Computed values

Within RPBE//r2SCAN+rVV10, the reaction C5H13O2Si* + H2O → C5H14O3Si + H* at a full inhibitor layer of trimethoxy(propyl)silane (bound by Si(nPr)(OMe)3 → SiC5H13O2* + CH2O* + ½ H2; 2.0 per nm²) on clean Mo(110) surface (1.54 nm² supercell) (remark: r2SCAN+rVV10 missed its lab check on layers' densities and losses) is found to have a reaction energy to the adsorbed products, relative to the separated reactants of 0.11 eV, a ΔEr for non-interacting reactants going to non-interacting products of -1.44 eV, a ΔEr for non-interacting reactants going to non-interacting products, with the surface annealed of -1.84 eV and a byproduct desorption energy, E_des of -1.55 eV.
Within RPBE//rev-vdW-DF2, the reaction cyclo[C(CCH)CHCH(O)CHCH]* → cyclo[C(CC)CHCH(O)CHCH]* + H* on Ru(10-11) (remark: not checked against measurements) is found to have a reaction energy at infinite separation of the adsorbed species of -0.01 eV.
The reaction Si-O + H2O → Si-OH + H-O of one molecule with one Si-O bond in non-crystalline SiO2 (single 1.61 Å bond picked for low TS energy, attacked Si 4-fold coordinated by O, leaving O 2-fold coordinated by Si, bond angle at that O 132°) was studied in r2SCAN+rVV10 (remark: this method missed its lab check on reaction energies; a learned potential made the glass), where its E(product) − E(empty glass) − E(free molecule) equals -0.49 eV.
Within rev-vdW-DF2//r2SCAN+rVV10, the reaction Mo(CO)6 → Mo(CO)5* + CO* at a full inhibitor layer of 1,3-dimethylimidazol-2-ylidene (bound by IMe → C5H7N2* + ½ H2; 3.4 per nm²) on clean W(110) surface (1.48 nm² supercell) (remark: not checked against measurements; other bonds change too) is found to have a reaction energy to the adsorbed products, relative to the separated reactants of -2.37 eV.